Computed values

Formula & Space group & Case & Theory & Remark & Highest phonon wavenumber at q = 0 (without LO–TO splitting) [cm⁻¹] \\
\hline
SrMgZnGa2 & I-4m2 & at a pressure of 3 GPa & PET-OMat-S (machine-learned potential) & without LO-TO splitting & 251 \\
ScGa2AlN4 & I-4 & - & DFT-r2SCAN & without LO-TO splitting & 677 \\
MgPdAu6 & I4/mmm & - & DFT-r2SCAN & without LO-TO splitting & 247 \\
Pb2CdS2Se & P-3m1 & - & DFT-r2SCAN & without LO-TO splitting & 245 \\
YZr5Al4 & P4/mmm & - & DFT-PBEsol & without LO-TO splitting & 297 \\
Li2BaBiP & I4mm & - & DFT-PBEsol & without LO-TO splitting & 361 \\
HfZr2O6 & Cm & - & MACE-MPA-0 (machine-learned potential) & without LO-TO splitting & 717 \\
Sb2STeSe & P2/m & - & DFT (LDA) & without LO-TO splitting & 213 \\
ZrAuAl & P-6m2 & - & DFT-HSE06 & without LO-TO splitting & 334 \\
Sr2SiO4 & P21/m & - & MACE-MPA-0 (machine-learned potential) & without LO-TO splitting & 873 \\
IrNiSi2 & Pmc21 & - & DFT-HSE06 & without LO-TO splitting & 455 \\
Cs2Na2Mg4SbAs3 & I4mm & -3.6% (001) biaxial strain, out-of-plane dimension fixed & DFT-r2SCAN & without LO-TO splitting & 365 \\
GaAlSb2 & Pmm2 & - & PET-OMat-S (machine-learned potential) & without LO-TO splitting & 317 \\
W3Se2Te4 & P3m1 & - & rVV10 & without LO-TO splitting & 272 \\
Ba3Au2Zn2As4 & P-3m1 & +3% uniaxial strain along [1-100], other dimensions held & DFT-r2SCAN & without LO-TO splitting & 202 \\
CdPSeO2 & C2/m & - & r2SCAN+D3(BJ) & without LO-TO splitting & 1067 \\
Ni2Ge & P63/mmc & - & DFT-HSE06 & without LO-TO splitting & 298 \\
RbLiTeCl6 & P312 & - & r2SCAN+D3(BJ) & without LO-TO splitting & 306 \\
Zn2InGa & P4/mmm & - & SG4 & without LO-TO splitting & 157 \\
K2MgBrClI2 & Immm & - & DFT (LDA) & without LO-TO splitting & 317 \\
W2SSe3 & P-1 & - & rVV10 & without LO-TO splitting & 394 \\
PrAuPb & P63mc & - & PET-OMat-S (machine-learned potential) & without LO-TO splitting & 136 \\
InSnSb & P3m1 & fixed AuSnSb cell & SevenNet-l3i5 (machine-learned potential) & without LO-TO splitting & 133 \\
HfAu2 & I4/mmm & fixed TiAu2 cell & DFT-PBEsol & without LO-TO splitting & 181 \\